With DFT-LDA, we obtain for the (110) tetragonal silver indium telluride AgInTe2 surface [I-42d] (thickness t = 9.0 Å) a surface energy per unit area of 0.38 J/m2. With GGA-PBEsol, we obtain for the (11-20) trigonal Al1 As2 Ga2 P1 surface [P3m1] (thickness t = 7.9 Å) a surface energy per unit area of 0.77 J/m2. Calculations on the (010) surface of Si5C3 [Cm] (8.0 Å film) with GGA-PBEsol (remark: doubtful: the cells may differ in a second way, such as a distortion that only some of them made, so their differences needn't come from the stated change) yield a surface energy per unit area of 1.17 J/m2. With r2SCAN+D3(BJ), we obtain for the (001) surface of Al2Cu [Immm] (4.1 Å film) (remark: doubtful: it includes the strain energy of another functional's geometry) a surface energy per unit area of 1.37 J/m2. With r2SCAN meta-GGA, we obtain for the (111) cubic iridium phosphide Ir2P surface [Fm-3m] (thickness t = 12.9 Å) (remark: doubtful: it includes the strain energy of another functional's geometry) a surface energy per unit area of 2.06 J/m2. Calculations on the (0001) alpha-Sc surface (thickness t = 5.1 Å) with DFT-LDA yield a surface energy per unit area of 1.35 J/m2. With GGA-PBE, we obtain for the (10-10) surface of TaMoN2 [P-3m1] (7.4 Å film) (remark: doubtful: it includes the strain energy of another functional's geometry) a surface energy per unit area of 2.00 J/m2. Calculations on the (110) orthorhombic intermetallic Fe2Ni surface [Cmme] (thickness t = 3.5 Å) with PET-OMat-S (machine-learned potential) (remark: doubtful: the cell's symmetry or starting geometry may have kept it from a lower structure) yield a surface energy per unit area of 2.43 J/m2.